{"formula": "Au3 S4 Ta1", "sg": "No. 215", "xc": "r2SCAN meta-GGA", "mean electron effective mass [m_e]": 0.24}
{"formula": "Cd2 O4 Si1", "sg": "No. 164", "case": "at the lattice parameters of Zn2SiO4", "xc": "HSE06 hybrid DFT", "calculated smallest direct gap [eV]": 4.132}
{"formula": "Al4 Pt2 Ru1", "sg": "No. 166", "case": "ε_[0001] = +2%, uniaxial", "xc": "r2SCAN meta-GGA", "lattice constant a [Å]": 4.191, "lattice constant c [Å]": 21.01, "density [g/cm³]": 9.339, "mean distance to the nearest neighbour [Å]": 2.559, "shortest distance from Ru to its first shell of neighbours [Å]": 2.587, "longest distance from Ru to its first shell of neighbours [Å]": 2.990}
{"formula": "Cu1 Ga2 Hf1", "sg": "No. 123", "case": "at the lattice parameters of TaCuGa2", "xc": "r2SCAN-L", "density of states within about 0.2 eV of the Fermi level [states/eV per atom]": 0.296, "mean Fermi velocity [10⁵ m/s]": 6.999}
{"formula": "ZrTaSi", "sg": "I4/mmm", "xc": "GAM", "density of states within about 0.4 eV of the Fermi level [states/eV per atom]": 0.472}
{"formula": "Al4 Ba1 S4 Se4 Sr1", "sg": "No. 21", "case": "under 6 GPa pressure", "xc": "r2SCAN meta-GGA", "lattice constant a [Å]": 5.944, "lattice constant b [Å]": 10.45, "lattice constant c [Å]": 10.52, "density [g/cm³]": 3.951, "mean distance to the nearest neighbour [Å]": 2.383, "shortest distance from Ba to its first shell of neighbours [Å]": 3.134}
{"formula": "Ga1 Mg1 Pd1", "sg": "No. 187", "xc": "BEEF-vdW", "lowest optical phonon at the zone centre (negative if imaginary) [cm⁻¹]": 70.14}
{"formula": "Co1 Cr1 Pt2", "sg": "No. 123", "xc": "r2SCAN meta-GGA", "density [g/cm³]": 14.80, "mean distance to the nearest neighbour [Å]": 2.683}
{"formula": "B1 Ca2 Ir1", "sg": "No. 160", "xc": "DFT (PBEsol)", "phonon-limited resistivity at 300 K [μΩ cm]": 19.0}
{"formula": "Fr2AgGaF6", "sg": "Fm-3m", "case": "+0.75% biaxial strain in the (111) plane", "xc": "HSE06 hybrid DFT", "lattice constant a [Å]": 9.027, "density [g/cm³]": 6.662, "mean distance to the nearest neighbour [Å]": 2.241, "shortest distance from F to its first shell of neighbours [Å]": 1.920, "longest distance from F to its first shell of neighbours [Å]": 1.920, "strain normal to the (111) plane [%]": -0.648}
{"formula": "Cd2 Hg1 Mg1 Se4", "sg": "No. 121", "case": "-1.2% isotropic strain within the (001) plane", "xc": "OFR2", "energy relative to the unstrained cell [meV/atom]": 1.229, "mean in-plane stress, positive in tension [GPa]": -0.505}
{"formula": "Hf1 V1 W1", "sg": "No. 156", "case": "at the lattice parameters of TiVW", "xc": "HSE06 hybrid DFT", "density of states within about 0.2 eV of the Fermi level [states/eV per atom]": 0.802, "mean Fermi velocity [10⁵ m/s]": 4.089}
{"formula": "Mo3 S8 Te1", "sg": "No. 166", "xc": "r2SCAN+rVV10", "volume [Å³/atom]": 20.8}
{"formula": "Zn3InAlSe6", "sg": "R3", "xc": "r2SCAN meta-GGA", "calculated band gap [eV]": 1.85}
{"formula": "BaNiCuSi", "sg": "P63mc", "xc": "DFT (PBEsol)", "formation energy [eV/atom]": -0.37}
{"formula": "Pb1 Si7", "sg": "No. 146", "xc": "MS-PBEl", "density of states within about 0.2 eV of the Fermi level [states/eV per atom]": 0.112}